* La5CuTi2O7S5 (space group Pnma), (101) surface, ending in Cu over O: r2SCAN filled surface states above valence top 0.80 eV, empty surface states below conduction bottom 0.57 eV, tensile surface stress averaged over directions 0.3 N/m
* rubidium tin chloride (Rb2SnCl6) (space group #225), (331) facet, terminated by 2 Cl (out of RbCl3), with RbCl (out of RbCl3) and Sn beneath: r²SCAN+rVV10 filled surface states above valence top 0.19 eV, tensile surface stress averaged over directions 0.0 N/m
* Na3MgHP2O8(001) slab (space group #2), terminated by half a layer of NaH, with O beneath: r2SCAN filled surface states above valence top 0.26 eV, empty surface states below conduction bottom 0.69 eV, tensile surface stress averaged over directions 0.8 N/m
* cesium cobalt bromide (Cs3CoBr5) (space group #140), (110) facet, terminated by half a layer of Cs2Br2, with Cs beneath: r²SCAN+U+rVV10 filled surface states above valence top 0.32 eV, tensile surface stress averaged over directions 0.0 N/m
* magnesium vanadium oxide (Mg3V2O8) (space group #64), (010) facet, terminated by half a layer of MgO2, with VO2 beneath: r2SCAN filled surface states above valence top 0.87 eV, empty surface states below conduction bottom 0.13 eV, tensile surface stress averaged over directions -2.0 N/m
* chalcopyrite MgSiAs2(001) slab, terminated by half a layer of As, with MgSi beneath: r2SCAN filled surface states above valence top 0.43 eV, empty surface states below conduction bottom 0.48 eV, tensile surface stress averaged over directions 1.2 N/m
* CaZn2(PO4)2(100) slab (space group #2), terminated by 3 O, with ZnO beneath: r2SCAN filled surface states above valence top 0.69 eV, tensile surface stress averaged over directions 0.1 N/m
* LiH2AsO4(010) slab (space group #33), Li-terminated, with 2 O beneath: r2SCAN filled surface states above valence top 0.50 eV, tensile surface stress averaged over directions 0.6 N/m
* double perovskite Ba2GdNbO6(100) slab (space group #87), O-terminated, with O and Ba2GdNbO2 beneath: r2SCAN filled surface states above valence top 0.26 eV, tensile surface stress averaged over directions 0.3 N/m
* strontium cobalt ruthenium oxide (SrCoRuO6) (space group #149), (11-22) facet, terminated by half a layer of O, with O, half a layer of O and SrCoRu beneath: r²SCAN+U filled surface states above valence top 0.23 eV, tensile surface stress averaged over directions 1.0 N/m
* CaCuP2O7(001) slab (space group #14), terminated by half a layer of O, with P, O, O, half a layer of O and Cu beneath: r2SCAN filled surface states above valence top 0.68 eV, tensile surface stress averaged over directions 2.2 N/m
* scandium tin tantalum oxide (ScSnTaO6) (space group #102), (110) facet, terminated by 3 O, with Sc2Sn2Ta2O6 beneath: r2SCAN filled surface states above valence top 0.52 eV, empty surface states below conduction bottom 0.13 eV, tensile surface stress averaged over directions 0.6 N/m